At the LDA level, TiSi2O6 (C222) shows an enthalpy of formation of -3.17 eV per atom.

At the PBE level, In2BeP2S (P-6m2, #187) shows an enthalpy of formation of -0.02 eV per atom.

At the MACE-MPA-0 (machine-learned potential) level, Mg3SSeTe (Imm2, #44) shows an enthalpy of formation of -1.17 eV per atom.

At the rVV10 level, MoTaSe3Te (P3m1, #156) shows an enthalpy of formation of -0.55 eV per atom.

At the PBEsol level, a freestanding sheet of Bi2ZrSnBr2 shows an enthalpy of formation of -0.46 eV per atom.

At the PBEsol level, Ag3NbS4 (P-43m) shows an enthalpy of formation of -0.48 eV per atom.

At the PET-OMat-S+D3(BJ) (machine-learned potential) level, W5S6Se4 (Cm) shows an enthalpy of formation of -0.79 eV per atom.

According to PBE+D3(BJ), Zr2SSeTe2 (P3m1, #156) has an enthalpy of formation of -1.19 eV per atom.